Computed values

HSE06@PBE predicts that NaCl-type lithium iodide has a calculated band gap of 5.23 eV. As measured, it has a band gap of 6.1 eV (NaCl structure).
DFT-PBEsol gives HfSiO4 [F-43m] (-3.6% uniaxial strain along [111]) a calculated band gap of 4.86 eV. In the lab, unstrained HfSiO4 (amorphous) shows a band gap of 6.0 eV.